Q: What does PBE give for Ta_Mo in TiMoAg2Al4 [P4/mmm, tetragonal] (sublattice concentration 1/4) (remark: doubtful: it includes the strain energy of another functional's geometry)?
A: The substitutional energy is 0.3 eV.

Q: What does SevenNet-l3i5+D3(BJ) (machine-learned potential) give for S_Cl in Cs4ZnCl6 [Im-3m, cubic] (sublattice concentration 1/18)?
A: The substitutional energy is 2.7 eV.

Task: estimate the PBE result for B_Si (site 1 of 3) in ordered Ge1.5Si1.5N4 [Pm, monoclinic] (sublattice concentration 1/6) (remark: doubtful).
Answer: total magnetic moment per cell 0.486 μ_B and largest on-site spin moment 0.189 μ_B

Task: estimate the PBEsol result for neutral V_Ge (next to 1 Ge and 3 Si) in ordered Si0.5Ge0.5 [R3m, rhombohedral] (+0.5% equibiaxial strain in (0001) ∥ cubic {111}, supercell size: 32 atoms).
Answer: mean outward relaxation of the nearest neighbours around the defect -0.247 Å and maximum change in position of a host atom 0.435 Å